MgScPdIn intermetallic (F-43m) was studied in HSE06 hybrid DFT, where its lowest optical phonon at the zone centre (negative if imaginary) equals 59.40 cm⁻¹.